Within r²SCAN, an In atom (bonded to 6 O; 3.96 Å from the defect) at an O vacancy holding one H (charge -1; as H on metal; the missing O was bonded to 1 Ga and 2 Zn; nearest metals Zn at 1.4 Å, Ga at 1.8 Å, Zn at 2.0 Å, Zn at 3.4 Å and In at 3.6 Å) in a-InGaZnO (In:Ga:Zn = 1:1:4) (remark: such values missed their lab check, which had only other elements; a learned potential made the glass; it may ionize in a larger cell; metals trap two of the electrons, and in HSE06 such forms are almost never as stable as charge +1) is found to have a quadrupole coupling C_Q of ¹¹⁵In of 230 MHz and a field-gradient asymmetry η of 0.80. An In atom (bonded to 5 O; 3.70 Å from the defect) at an O vacancy (charge +2; the missing O was bonded to 1 In and 2 Ga; nearest metals Ga at 1.7 Å, Ga at 2.2 Å, In at 2.3 Å, Zn at 3.1 Å and In at 3.3 Å) in amorphous In-Ga-Zn oxide (In:Ga:Zn = 2:1:1) was studied in r²SCAN (remark: such values missed their lab check, which had only other elements; a learned potential made the glass; includes a lasting rearrangement of the glass), where its quadrupole coupling C_Q of ¹¹⁵In equals 124 MHz and its field-gradient asymmetry η equals 0.36. An In atom (bonded to 6 O; 3.94 Å from the defect) at interstitial H (charge -1; as a hydroxyl; nearest metals Zn at 2.5 Å, Zn at 2.6 Å, Zn at 2.6 Å, Ga at 2.7 Å and In at 2.7 Å) in a-InGaZnO (In:Ga:Zn = 2:1:3) was studied in HSE06 on r2SCAN geometries (remark: such values missed their lab check, which had only other elements; a learned potential made the glass; it may ionize in a larger cell; metals trap two of the electrons, and in HSE06 such forms are almost never as stable as charge +1), where its quadrupole coupling C_Q of ¹¹⁵In equals -228 MHz. An In atom (bonded to 6 O at 2.07 to 2.35 Å) in amorphous In-Ga-O with In:Ga = 2:1 (defect-free quenched configuration #4) was studied in r²SCAN (remark: such values missed their lab check, which had only other elements; a learned potential made the glass), where its quadrupole coupling C_Q of ¹¹⁵In equals 228 MHz and its field-gradient asymmetry η equals 0.42. Within r²SCAN, an In atom (bonded to 6 O; 2.93 Å from the defect) at an O vacancy holding two H (charge +2; as one H on metal and a hydroxyl; the missing O was bonded to 4 In; nearest metals In at 2.1 Å, In at 2.3 Å, In at 2.3 Å, In at 2.7 Å and Zn at 3.7 Å) in amorphous In-Zn-O with In:Zn = 2:1 (remark: such values missed their lab check, which had only other elements; a learned potential made the glass) is found to have a quadrupole coupling C_Q of ¹¹⁵In of -207 MHz and a field-gradient asymmetry η of 0.38. Within HSE06 on r2SCAN geometries, an In atom (bonded to 6 O; 3.56 Å from the defect) at an O vacancy (charge +2; the missing O was bonded to 1 Ga and 2 Zn; nearest metals Ga at 2.2 Å, Zn at 2.4 Å, Zn at 2.6 Å, Ga at 3.2 Å and Ga at 3.5 Å) in a-InGaZnO (In:Ga:Zn = 1:4:1) (remark: such values missed their lab check, which had only other elements; a learned potential made the glass; includes a lasting rearrangement of the glass) is found to have a quadrupole coupling C_Q of ¹¹⁵In of -165 MHz. Within LAK on r2SCAN geometries, an In atom (bonded to 6 O; to 5 O without the defect; 2.55 Å from the defect) at interstitial H (charge +1; as a hydroxyl; nearest metals In at 2.3 Å, In at 2.6 Å, In at 2.7 Å, In at 2.9 Å and In at 3.3 Å) in a-InGaZnO (In:Ga:Zn = 3:1:1) (remark: such values missed their lab check, which had only other elements; a learned potential made the glass; includes a lasting rearrangement of the glass) is found to have a quadrupole coupling C_Q of ¹¹⁵In of 188 MHz. An In atom (bonded to 6 O; 3.69 Å from the defect) at an O vacancy (charge +2; the missing O was bonded to 1 In and 2 Ga; nearest metals Ga at 1.9 Å, In at 2.0 Å, Ga at 2.2 Å, In at 2.9 Å and Ga at 3.6 Å) in amorphous In-Ga-Zn oxide (In:Ga:Zn = 2:3:1) was studied in LAK on r2SCAN geometries (remark: such values missed their lab check, which had only other elements; a learned potential made the glass; includes a lasting rearrangement of the glass; the sign means little, as η is near 1), where its quadrupole coupling C_Q of ¹¹⁵In equals 93 MHz. An In atom (bonded to 6 O at 2.09 to 2.45 Å) in a-InGaZnO (In:Ga:Zn = 4:1:1) (defect-free quenched configuration #5) was studied in HSE06 on r2SCAN geometries (remark: such values missed their lab check, which had only other elements; a learned potential made the glass), where its quadrupole coupling C_Q of ¹¹⁵In equals -221 MHz. Within r²SCAN, an In atom (bonded to 5 O; to 6 O without the defect; 2.45 Å from the defect) at an O vacancy holding two H (charge 0; as two H on metals; the missing O was bonded to 4 In; nearest metals In at 2.0 Å, In at 2.2 Å, In at 2.3 Å, In at 2.4 Å and In at 3.3 Å) in amorphous In2O3 (a-In2O3) (remark: such values missed their lab check, which had only other elements; a learned potential made the glass) is found to have a quadrupole coupling C_Q of ¹¹⁵In of 108 MHz and a field-gradient asymmetry η of 0.63. Within HSE06 on r2SCAN geometries, an In atom (neighbours O at 2.10, 2.17, 2.17 and 2.39 Å; H at 1.79 Å; nearest metal Zn at 3.02 Å; 1.79 Å from the defect) at an O vacancy with one H 2.7 Å away (charge -1; as H on metal; the missing O was bonded to 2 In and 2 Zn; the metals nearest to the vacant site are In at 1.7 Å, Zn at 1.9 Å, In at 2.0 Å, Zn at 2.7 Å and Ga at 3.6 Å) in a-InGaZnO (In:Ga:Zn = 5:1:6) (remark: such values missed their lab check, which had only other elements; a learned potential made the glass; it may ionize in a larger cell; metals trap two of the electrons, and in HSE06 such forms are almost never as stable as charge +1) is found to have a quadrupole coupling C_Q of ¹¹⁵In of -346 MHz and a field-gradient asymmetry η of 0.18. An In atom (neighbours O at 2.08, 2.14, 2.19, 2.22, 2.22 and 2.23 Å; nearest metal In at 3.15 Å; 2.58 Å from the defect) at interstitial H (charge +1; as a hydroxyl; nearest metals In at 2.6 Å, In at 2.6 Å, In at 2.6 Å, In at 2.8 Å and In at 3.2 Å) in amorphous In-Ga-O with In:Ga = 3:1 was studied in HSE06 on r2SCAN geometries (remark: such values missed their lab check, which had only other elements; a learned potential made the glass; includes a lasting rearrangement of the glass), where its quadrupole coupling C_Q of ¹¹⁵In equals -125 MHz and its field-gradient asymmetry η equals 0.85. Within HSE06 on r2SCAN geometries, an In atom (bonded to 6 O; 2.77 Å from the defect) at interstitial H (charge +1; as a hydroxyl; nearest metals Ga at 2.3 Å, Ga at 2.6 Å, In at 2.8 Å, Zn at 2.9 Å and In at 3.0 Å) in melt-quenched amorphous InGaZnO4 (quench rate 3 K/ps) (remark: such values missed their lab check, which had only other elements; a learned potential made the glass; includes a lasting rearrangement of the glass) is found to have a quadrupole coupling C_Q of ¹¹⁵In of -208 MHz. An In atom (bonded to 5 O; 2.68 Å from the defect) at an O vacancy with one H 4.4 Å away (charge -1; as H on metal; the missing O was bonded to 3 In; the metals nearest to the vacant site are In at 1.5 Å, In at 2.2 Å, Ga at 2.5 Å, In at 2.7 Å and In at 3.5 Å) in a-InGaZnO (In:Ga:Zn = 3:1:2) was studied in LAK on r2SCAN geometries (remark: such values missed their lab check, which had only other elements; a learned potential made the glass; it may ionize in a larger cell; metals trap two of the electrons, and in HSE06 such forms are almost never as stable as charge +1; includes a lasting rearrangement of the glass), where its quadrupole coupling C_Q of ¹¹⁵In equals -221 MHz. Within LAK on r2SCAN geometries, an In atom (bonded to 6 O; 3.90 Å from the defect) at interstitial H (charge -1; as H on metal; nearest metals Zn at 1.6 Å, In at 1.9 Å, Zn at 2.1 Å, Zn at 2.6 Å and Zn at 3.2 Å) in amorphous In-Zn oxide (In:Zn = 1:2) (remark: such values missed their lab check, which had only other elements; a learned potential made the glass; usually not the lowest form at this charge) is found to have a quadrupole coupling C_Q of ¹¹⁵In of 165 MHz. Within r²SCAN, an In atom (bonded to 5 O at 2.05 to 2.38 Å) in amorphous In-Ga-O with In:Ga = 1:1 (defect-free quenched configuration #6) (remark: such values missed their lab check, which had only other elements; a learned potential made the glass) is found to have a quadrupole coupling C_Q of ¹¹⁵In of -86 MHz and a field-gradient asymmetry η of 0.75. Within HSE06 on r2SCAN geometries, an In atom (neighbours O at 2.04, 2.07, 2.13, 2.23, 2.33 and 2.59 Å; nearest metal Ga at 3.15 Å; 2.71 Å from the defect) at interstitial H (charge +1; as a hydroxyl; nearest metals Ga at 2.5 Å, Ga at 2.7 Å, Ga at 2.7 Å, In at 2.7 Å and Ga at 3.3 Å) in amorphous In-Ga-O with In:Ga = 1:2 (remark: such values missed their lab check, which had only other elements; a learned potential made the glass; the sign means little, as η is near 1) is found to have a quadrupole coupling C_Q of ¹¹⁵In of 403 MHz and a field-gradient asymmetry η of 0.95. Within HSE06 on r2SCAN geometries, an In atom (bonded to 5 O at 2.06 to 2.25 Å) in amorphous In-Ga-Zn oxide (In:Ga:Zn = 3:2:1) (defect-free, quenched sample 5) (remark: such values missed their lab check, which had only other elements; a learned potential made the glass) is found to have a quadrupole coupling C_Q of ¹¹⁵In of 287 MHz. Within LAK on r2SCAN geometries, an In atom (bonded to 5 O; 3.56 Å from the defect) at an O vacancy holding one H (charge +1; as H on metal; the missing O was bonded to 3 In and 1 Ga; nearest metals Ga at 1.9 Å, In at 2.3 Å, In at 2.5 Å, In at 2.8 Å and In at 3.5 Å) in amorphous In-Ga-Zn oxide (In:Ga:Zn = 10:1:1) (remark: such values missed their lab check, which had only other elements; a learned potential made the glass) is found to have a quadrupole coupling C_Q of ¹¹⁵In of -164 MHz. An In atom (bonded to 5 O; 3.73 Å from the defect) at two interstitial H from a split H2 (charge 0; as one H on metal and a hydroxyl; the metals nearest to either H are In at 1.8 Å, Zn at 2.3 Å, In at 2.6 Å, In at 2.8 Å and In at 3.2 Å) in amorphous In-Zn-O with In:Zn = 5:1 was studied in HSE06 on r2SCAN geometries (remark: such values missed their lab check, which had only other elements; a learned potential made the glass), where its quadrupole coupling C_Q of ¹¹⁵In equals 258 MHz. An In atom (bonded to 5 O and 1 H; to 6 O without the defect; 2.08 Å from the defect) at an O vacancy holding one H (charge +1; as H on metal; the missing O was bonded to 2 In and 2 Zn; nearest metals Zn at 1.9 Å, In at 2.1 Å, Zn at 2.6 Å, In at 3.0 Å and In at 3.6 Å) in amorphous In-Zn-O with In:Zn = 1:1 was studied in LAK on r2SCAN geometries (remark: such values missed their lab check, which had only other elements; a learned potential made the glass), where its quadrupole coupling C_Q of ¹¹⁵In equals 194 MHz. Within r²SCAN, an In atom (bonded to 5 O; to 6 O without the defect; 4.00 Å from the defect) at an O vacancy (charge +2; the missing O was bonded to 1 Ga and 2 Zn; nearest metals Zn at 2.4 Å, Zn at 2.5 Å, Ga at 3.0 Å, Zn at 3.1 Å and Ga at 3.3 Å) in a-InGaZnO (In:Ga:Zn = 1:1:2) (remark: such values missed their lab check, which had only other elements; a learned potential made the glass) is found to have a quadrupole coupling C_Q of ¹¹⁵In of 174 MHz and a field-gradient asymmetry η of 0.52. Within r²SCAN, an In atom (bonded to 5 O at 2.05 to 2.25 Å) in a-InGaZnO (In:Ga:Zn = 5:1:3) (defect-free quenched configuration #5) (remark: such values missed their lab check, which had only other elements; a learned potential made the glass) is found to have a quadrupole coupling C_Q of ¹¹⁵In of 246 MHz and a field-gradient asymmetry η of 0.66.